Simulation summary

1. H2 adsorbed on Ir(111) precovered with 3.1 acac per nm², 1.61 nm² cell, acac: acetylacetonate: optB88-vdW//rev-vdW-DF2 (remark: the layer has a lower arrangement that the search missed; the search may have missed a lower arrangement of the layer; a rough estimate, and no saddle) energy to press the molecule through the layer, relative to the gas 0.14 eV
2. tungsten disilicide [I4/mmm], C in an interstitial position, additional low-energy C_i geometry, neighbours W ×2 and Si ×4, nearest pristine-lattice W site at 1.61 Å: r²SCAN Bader charge of C -2.07 e, Bader volume of C 10.6 Å³
3. Si–Si scission by aqueous HF/H3O⁺ in SiH(OH)2-SiH3 (Si cluster model), associative reaction path, 1 M etchant as a preformed complex, 3 added explicit waters: DLPNO-CCSD(T)/CBS//B3LYP-D4 plus ωB97M-V/SMD solvation (remark: this method missed its lab check) Gibbs energy barrier at 25 °C (largest rise from the reactants or any minimum reached first) 106.3 kJ/mol, log10 of the Eyring rate per bond in s⁻¹ (25 °C, 1 mol/L of preassociated etchant) -5.8
4. silicon, pair made of S at a substitutional site and Ni in an interstitial position, charge +1, spin 1/2, about C1 symmetry, nucleus: Si with 4 Si at 2.35 to 2.37 Å, 4.79 Å from the atom with the most spin: r²SCAN on HSE06 geometries (remark: the isotropic part lacks core polarization) isotropic ²⁹Si hyperfine coupling a -38.8 MHz, axial ²⁹Si hyperfine coupling b (A∥ = a + 2b) -2.54 MHz
5. gaseous NbCl5(OMe2)⁻, doublet, anion of: pentachloro(dimethyl ether)niobium: ωB97X-D3(BJ) largest Cl-Nb-O angle 179 degrees
6. adsorbate-free W(110), C atom (in CO; bonded to O, and to 2 W of the surface) of the adsorbed product of the step Co(C5H5)(CO)* → Co(C5H5)* + CO* (earlier: CoCp(CO)2 dissociates at its bond to CO), areal coverage of 0.88 per square nanometer: RPBE ΔSCF on r²SCAN+rVV10 geometries (remark: not checked against measurements; the product may have lower forms) core-level C 1s binding-energy shift (relative to C bonded to O and Co in gaseous CoCp(CO)2, after adding the adsorbate-free surface's work function) -2.93 eV
7. antipolar Pbca-ZrO2 with 6.25% of the host cations replaced by calcium and 12.5% by tantalum, zero external stress, random alloy modelled by one Zr26Ta4Ca2O64 SQS: r²SCAN+rVV10 volume per cation site 33.56 Å³
8. 4H-SiC [P63mc], Be on Si's site next to Mg on Si's site, in its lowest form at each charge: HSE06 (remark: the spin is unsure; not checked against measurements) transition level above the valence band top at a hydrostatic volume change of -1.5% (0/-1) 0.684 eV, transition level above the valence band top at a hydrostatic volume change of +1.5% (0/-1) 0.692 eV, transition level above the valence band top at +2% biaxial strain in the (001) plane (0/-1) 0.678 eV, transition level above the valence band top at -1% strain under uniaxial stress along [100] in the most favourable orientation (0/-1) 0.591 eV, transition level above the valence band top at +1% strain under uniaxial stress along [100] in the most favourable orientation (0/-1) 0.668 eV
9. α-cristobalite SiO2(101) with 4.9 single silanols per nm², reaction O-SiH2(NHtBu)* + H2O2 → O-SiH(NHtBu)(OH)* + H2O (oxidant's insertion; following O-H* + SiH2(NHtBu)2 → O-SiH2(NHtBu)* + tBuNH2; the grafted Si is bonded to one O of the surface), 1.63 nm² cell: HSE06-D3(BJ)//r²SCAN+rVV10 (remark: not checked against measurements) activation barrier (from the adsorbed state) 1.62 eV, transition-state energy (relative to the separated reactants) 0.88 eV, reverse barrier (from the adsorbed products) 6.34 eV
10. N on O's site near the interface of amorphous Al2O3 on amorphous InGaZn4O7, 0.3 Å into the amorphous Al2O3 from interface 1: HISS (remark: one site in one model; includes a wider rearrangement of the stack; the same calculation in HSE06 missed its lab check) transition level above valence band of amorphous InGaZn4O7 (+4/+2) 1.56 eV, transition level above valence band of amorphous InGaZn4O7 (+2/+1) 1.86 eV
11. amorphous GeSe, reaction Ge-Ge + HCl → Ge-Cl + H-Ge of one molecule with one Ge-Ge bond, at one 2.47 Å bond picked as typical, with the attacked Ge bonded to 2 Se and 2 Ge, and the leaving Ge to 2 Se and 2 Ge at angles of 91°, 102° and 151° to the bond: rev-vdW-DF2 on r²SCAN+rVV10 geometries (remark: the same calculation in r2SCAN+rVV10 missed its lab check on reaction energies; a learned potential made the glass) reaction energy (from the free gas and the empty glass, negative if favourable) 1.29 eV
12. SiO2/Si3N4 interface, Si atom (bonded to 1 O at 1.62 Å and 3 N at 1.73 to 1.79 Å; bonded to the added O; 3.1 Å into the amorphous Si3N4 from the interface) at interstitial O (charge 0; 2.9 Å into the amorphous Si3N4 from the interface) in a stack: PBEsol ΔSCF on HSE06 geometries (remark: atoms' shifts narrowly missed their lab check; one small model of the interface; atoms move off their sites; the frozen core made Si's shifts 12% too large in test molecules) core-level Si 2p binding-energy shift (relative to the same atom without the defect) 0.31 eV, initial-state part of the Si 2p shift (relative to the same atom without the defect) 0.19 eV, final-state (screening) part of the Si 2p shift (relative to the same atom without the defect) 0.12 eV
13. gaseous GeMe2(NMe2), name: (dimethylamido)dimethylgermanium: G0W0@ωB97X-D3(BJ)//ωB97X-D3(BJ) (remark: not checked against measurements) binding energy of occupied level 1 (counted from the highest, with levels of like energy grouped) 6.9 eV, binding energy of occupied level 2 (counted from the highest, with levels of like energy grouped) 8.4 eV, binding energy of occupied level 3 (counted from the highest, with levels of like energy grouped) 9.3 eV, binding energy of occupied level 4 (counted from the highest, with levels of like energy grouped) 10.4 eV, binding energy of occupied level 5 (counted from the highest, with levels of like energy grouped) 10.7 eV, binding energy of occupied level 6 (counted from the highest, with levels of like energy grouped) 11.2 eV
14. AlN(10-10) terminated by Al–NH2 and N–H groups (one per surface Al and N, respectively), reaction N-H* + N-Ti(NH2)3* → (N)2Ti(NH2)2* + NH3 (condensation; following N-H* + TiCl4 → N-TiCl3* + HCl and then N-TiCl3* + NH3 → N-TiCl2(NH2)* + HCl and then N-TiCl2(NH2)* + NH3 → N-TiCl(NH2)2* + HCl and then N-TiCl(NH2)2* + NH3 → N-Ti(NH2)3* + HCl; the grafted Ti is bonded to one NH and one NH2 of the surface), 0.93 nm² supercell: HSE06-D3(BJ)//r²SCAN+rVV10 (remark: not checked against measurements) reaction energy (to the separated products) 0.72 eV, reaction energy (to the separated products, at the best site found) -0.29 eV, reaction energy (to the adsorbed products, before desorption) -0.10 eV, desorption energy of the gaseous product 0.82 eV
15. PZT 50/50 [R3m], Pd in an interstitial position: HSE06 (remark: a lower state may be missing; this method missed its lab check on levels) zero phonon line (hole capture at charge +1) 2.14 eV, relaxation energy (hole capture at charge +1) 1.34 eV, emission peak if radiative (hole capture at charge +1) 0.80 eV, emission width at 300 K (hole capture at charge +1) 0.71 eV
16. molybdenum [Im-3m], substitutional Ru-Cl pair (both on Mo sites), cell with 108 lattice sites, actual separation 3.25 Å, nominal site separation 3.15 Å, 2 mutual host neighbours: r²SCAN shortest Cl-Mo distance 2.50 Å, displacement of Cl off the lattice site 0.34 Å
17. the reaction Rh(acac)3* → Rh(acac)2* + acac* on Rh(111) precovered with 5.7 CO per nm², 1.57 nm² cell, acac: acetylacetonate: harmonic transition-state theory on RPBE//rev-vdW-DF2 (remark: the saddle has no imaginary mode on a rigid slab; DFT didn't follow the whole path; may be too fast, as any rise to the separated fragments isn't counted; the reactant is unbound in this method, so this means little) log10 of the forward rate constant in s⁻¹ (200 °C) 0.4, log10 of the forward rate constant in s⁻¹ (300 °C) 2.7, log10 of the forward rate constant in s⁻¹ (400 °C) 4.3
18. vapor-phase ligand metathesis of ReF6 with SiCl4 giving ReClF5 and SiCl3F: PBE0-D3(BJ)//ωB97X-D3(BJ) (remark: not checked against measurements; strong spin-orbit coupling is left out) activation enthalpy at 298 K (from separated reactants, doublet path) 122.3 kJ/mol
19. cobalt disilicide [Fm-3m], Y on the Co site: optB86b-vdW on r²SCAN geometries (remark: not checked against measurements) solution energy (against bulk Y and bulk Co) 3.83 eV
20. [Ce(H2O)8]³⁺ + CH4N2O ⇌ [Ce(CH4N2O)(H2O)7]³⁺ + H2O in water, ligand, in any protonation state: urea: r²SCAN-D4/SMD//B3LYP-D4 with 12 explicit outer waters (remark: the same calculation in ωB97M-V/SMD missed its lab check; the method's mean absolute error on like measurements is 2.9 log units; Ce's f orbital was held fixed, which can move it by several kJ/mol) log10 of the binding constant at 25 °C 2.2
21. third intermediate in the aqueous oxidation of the Al-P bond of Al(OH)2(H2O)-PH2 (a cluster model of AlP) by H2O2, 3 further explicit waters, etchant at 1 mol/L, multistep oxidation; at this point: with the bond whole and a new group other than water on the metal: ωB97M-V/SMD//B3LYP-D4 Al-P Wiberg bond order (bond to the leaving group) 0.34, intrinsic atomic orbital charge on the central Al 1.40 e, intrinsic atomic orbital charge on the leaving P 0.18 e
22. bare β-Si3N4(10-10), C atom (in a molecule with no bond to the surface; bonded to 3 H and Ga; C-Ga 1.92 Å) of intact adsorbed GaMe3, coverage 0.76 per nm²: HSE06 ΔSCF on r²SCAN+rVV10 geometries (remark: its lab check passed, but had no case like this; partly dissociated, with a bond stretched by over 18%; at best metastable, as a reacted form is lower; less sure, as electrons probably drifted into a level that the hole pulls down; a charge-transfer final state, so the main line may lie higher) core-level C 1s binding energy (from the vacuum level of the adsorbate-free surface, calibrated to one measured line) 292.03 eV
23. θ-aluminium oxide, pair made of F on the O site and F on the O site, charge +1, spin 1/2, on the O site with 3 Al at a mean 1.83 Å and the O site with 3 Al at a mean 1.79 Å, about C1 symmetry, nucleus: Al with 3 O at 1.75 to 1.80 Å and 1 F at 1.98 Å, 2.71 Å from the atom with the most spin: DD-PBE0 on HSE06 geometries (remark: this charge is never the stable one; the isotropic part lacks core polarization) isotropic ²⁷Al hyperfine coupling a 359 MHz, axial ²⁷Al hyperfine coupling b (A∥ = a + 2b) 22.5 MHz
24. Al(CH3CH(CH2)CH3)3* -> Al(CH3CH(CH2)CH3)2* + CH3CH(CH2)CH3* on Al/Ni-terminated NiAl(110) with 1.8×10¹⁴ CH2CHCH2 cm⁻² preadsorbed, surface cell area 1.64 nm²: r²SCAN+rVV10//rev-vdW-DF2 (remark: the same calculation in rev-vdW-DF2 missed its lab check on clean surfaces' barriers; the barrier may be too high, as the path starts above the reactants' lowest state; the saddle has no imaginary mode on a rigid slab; the layer rearranges into a higher form than its reference, and a lower one may exist; the clean surface's value is doubtful) energy of the transition state less that on the clean surface, both relative to the gas 0.35 eV